Calculations on the nitrogen vacancy with added hydrogen near the interface between Si3N4 and (001) silicon (2.1 Å into the a-Si3N4 from interface 1) with HSE06 (remark: one site in one model; one charge is only metastable; the glass itself may hold the carrier; includes a wider rearrangement of the stack; its rebonding leaves an atom further out short of a bond; the defect moves or rebonds away from this site; its depth differs with its charge; this method missed its lab check) yield a transition level above valence band of Si (0/-2) of 1.95 eV.
With HSE06, we obtain for H interstitial near the Si(001) interface with Al2O3 (a-Al2O3, 1.0 Å from interface 2 (bottom Si(001) face against Al2O3), 1 O neighbours for q = +1, 1 Si neighbours for q = -1) (remark: one site in one model; one charge is only metastable; its rebonding leaves an atom further out short of a bond; this method missed its lab check) a transition level above valence band of Si (+1/0) of 2.19 eV, a transition level below conduction band of Si (+1/0) of -1.06 eV, a transition level above valence band of amorphous Al2O3 (+1/0) of 5.53 eV and a transition level below conduction band of amorphous Al2O3 (+1/0) of -0.10 eV.
Calculations on V_O near the interfaces of a Hf0.5Zr0.5O2/SiO2 bilayer on Si(001) (2.7 Å into the amorphous Hf0.5Zr0.5O2 from interface 2, the first interface of SiO2 with Hf0.5Zr0.5O2, at a site bonded to 1 Hf + 2 Zr) with HSE06 (remark: one site in one model; includes a wider rearrangement of the stack; not converged with the cell's size; a lower structure may be missing; this method missed its lab check) yield a transition level above valence band of Si (+2/0) of 0.96 eV, a transition level below conduction band of Si (+2/0) of 0.16 eV, a transition level above valence band of amorphous SiO2 (+2/0) of 4.44 eV, a transition level below conduction band of amorphous SiO2 (+2/0) of 3.03 eV, a transition level above valence band of amorphous Hf0.5Zr0.5O2 (+2/0) of 4.11 eV and a transition level below conduction band of amorphous Hf0.5Zr0.5O2 (+2/0) of 1.20 eV.
Calculations on interstitial K near the interface of Si4O5N2 on Si(001) (0.3 Å into the Si from interface 2, bonded to 1 H + 2 N + 6 O at charge +1, bonded to 1 H + 2 N + 2 O + 2 Si at charge -1) with TASK (remark: one site in one model; one charge is only metastable; includes a wider rearrangement of the stack; its depth differs with its charge; the same calculation in HSE06 missed its lab check) yield a transition level above valence band of Si (+1/0) of 3.13 eV and a transition level above valence band of Si (+1/-1) of 2.00 eV.
With HISS, we obtain for O-vacancy defect near the interface between SiO2 and Si(110) (a-SiO2 side, 3.4 Å from interface 2, site with 2 Si nearest neighbors) (remark: one site in one model; a metastable level in HSE06; the carrier is trapped on other atoms nearby; its rebonding leaves an atom further out short of a bond; the same calculation in HSE06 missed its lab check) a transition level above valence band of Si (+2/+1) of 0.53 eV.
With HISS, we obtain for an N vacancy with added F near the interface of Si2N2O on Si(001) (0.2 Å into the Si from interface 1) (remark: one site in one model; the same calculation in HSE06 missed its lab check) a transition level above valence band of Si (+2/0) of 0.21 eV.
With HSE06, we obtain for a Si vacancy near the interface of HfO2/SiO2 on Si(110) (6.5 Å into the Si from interface 4, the lower (110) face of Si against SiO2, at a site bonded to 4 Si) (remark: one site in one model; a nearby site is lower; a lower state of another sort isn't counted; this method missed its lab check) a transition level above valence band of Si (-1/-2) of 0.88 eV, a transition level below conduction band of Si (-1/-2) of 0.24 eV, a transition level above valence band of amorphous HfO2 (-1/-2) of 3.45 eV, a transition level below conduction band of amorphous HfO2 (-1/-2) of 2.10 eV, a transition level above valence band of amorphous SiO2 (-1/-2) of 4.46 eV and a transition level below conduction band of amorphous SiO2 (-1/-2) of 3.02 eV.
Calculations on an O vacancy with 2 H atoms added near the interface between HfO2 and Si(001) (interface 1 (upper Si(001) against HfO2) + 1.1 Å into a-HfO2) with r2SCAN (remark: one site in one model; one charge is only metastable; the same calculation in HSE06 missed its lab check) yield a transition level above valence band of Si (+2/+1) of 1.38 eV and a transition level above valence band of Si (+1/0) of -0.07 eV.